DFT results

Crystal & Symmetry & Method & Calculated band gap with spin-orbit coupling [eV] \\
\hline
monoclinic GaZnPt & No. 8 & r2SCAN & 0.00 \\